Task: estimate the PBEsol result for CaMgPH (space group P6₃mc).
Answer: electron band mass 0.55 m₀

Task: estimate the PBEsol result for Ti₂Pd₂GaSb (space group Ama2) (remark: doubtful).
Answer: electron band mass 1.05 m₀

Task: estimate the PBEsol result for SnSi₅ (space group R32) (remark: doubtful: the gap is so narrow that the bands may be inverted).
Answer: electron band mass 0.27 m₀

Task: estimate the PBEsol result for rhombohedral bismuth iron oxide (applied [11̄00]–[0001] shear of +4.5%) (remark: doubtful).
Answer: electron band mass 5.21 m₀

Q: What does r2SCAN give for SO2 (space group Aea2) (at 3 GPa)?
A: The electron band mass is 1.97 m₀.

Q: What does TASK give for InS (space group P63/mmc) (at 4 GPa)?
A: The electron band mass is 0.22 m₀.
In the lab, InS (orthorhombic, Pnnm) at ambient pressure shows an electron mass of 0.4 m_e.

Task: estimate the TPSS result for BaSr₂CaS₄ (space group Cmmm) (remark: doubtful).
Answer: electron band mass 0.43 m₀

Q: What does GLLB-SC give for Cd₆S₂Se₃Te (space group Pm) (+1.6% axial strain in the [001] direction)?
A: The electron band mass is 0.11 m₀.

Task: estimate the r2SCAN result for pseudocubic Si3P4 (space group P-43m).
Answer: electron band mass 0.38 m₀

Q: What does HSE06+D3(BJ) give for C₁₂Cl₈N₄S₂ (space group C2/m)?
A: The electron band mass is 2.97 m₀.

Task: estimate the r2SCAN result for Ag4CuCl5 (space group R3m) (+2.4% biaxial strain in the (0001) plane, other dimensions held).
Answer: electron band mass 0.30 m₀

Q: What does PBEsol give for CdZnTe₂ (space group Pna2₁)?
A: The electron band mass is 0.07 m₀.

Q: What does PBEsol give for MgCdHg2S4 (space group R3m) (remark: doubtful: the gap is so narrow that the bands may be inverted)?
A: The electron band mass is 0.05 m₀.

Q: What does HSE06 give for Rb₂KAu₃Bi₂ (space group R3̄m) (applied [0001]–[112̄0] shear of +1.5%)?
A: The electron band mass is 0.38 m₀.

Q: What does r2SCAN give for copper aluminium ditelluride (space group I4̄2d)?
A: The electron band mass is 0.14 m₀.

Q: What does r2SCAN+D3(BJ) give for VNbO5 (space group P4/nmm) (+1.5% uniaxial strain along [100]) (remark: doubtful)?
A: The electron band mass is 1.54 m₀.

Task: estimate the r2SCAN result for Ba₂GeF₈ (space group C2/m).
Answer: electron band mass 0.66 m₀

Task: estimate the PBEsol result for Na3TaSe3Te (space group Cmc21).
Answer: electron band mass 1.07 m₀

Q: What does vdW-DF2 give for Ba2Sr4N3H3 (space group C2/m) (+1.5% biaxial strain in the (010) plane)?
A: The electron band mass is 0.59 m₀.

Q: What does r2SCAN give for CsRbCa₂Bi₂ (space group P4mm)?
A: The electron band mass is 0.19 m₀.

Q: What does TPSS give for carbon dioxide (space group P4₂/mnm)?
A: The electron band mass is 0.78 m₀.

Q: What does PBEsol give for Bi₃O₄At (space group P4/mmm)?
A: The electron band mass is 0.15 m₀.

Task: estimate the r2SCAN result for AuCd₂GaS₄ (space group I4̄2m).
Answer: electron band mass 0.12 m₀

Task: estimate the r2SCAN result for Ag₂HgZrS₂Te₂ (space group C2) (remark: doubtful).
Answer: electron band mass 0.43 m₀

Q: What does PBEsol give for orthorhombic lanthanum lutetium oxide (-3.6% isotropic strain within the (100) plane) (remark: doubtful)?
A: The electron band mass is 1.77 m₀.

Task: estimate the vdW-DF-cx result for Ruddlesden-Popper distrontium stannate (space group I4/mmm) (at p = 3 GPa).
Answer: electron band mass 0.35 m₀

Task: estimate the TASK result for LaH2Br (space group R-3m).
Answer: electron band mass 2.62 m₀

Q: What does r2SCAN give for OsTlBr₆ (space group R3̄m) (+1.5% [112̄0] uniaxial strain, lateral dimensions fixed) (remark: doubtful)?
A: The electron band mass is 2.15 m₀.

Q: What does r2SCAN give for FrCsAu₆Se₄ (space group C2/m) (+2.4% biaxial strain in (010), no Poisson relaxation) (remark: doubtful: it relaxed to a cell whose proportions differ from the given one's by over 8%)?
A: The electron band mass is 0.37 m₀.

Q: What does rMS-RPBEl give for RbSc₂TlSe₄ (space group P6̄m2) (with the lattice vectors of RbY₂TlSe₄)?
A: The electron band mass is 1.13 m₀.

Q: What does rev-vdW-DF2 give for C₂ClNO (space group P1̄) (at p = 0.5 GPa)?
A: The electron band mass is 3.17 m₀.

Task: estimate the HSE06+D3 result for AlAsSiS (space group P3m1) (-0.5% isotropic strain within the (0001) plane).
Answer: electron band mass 0.56 m₀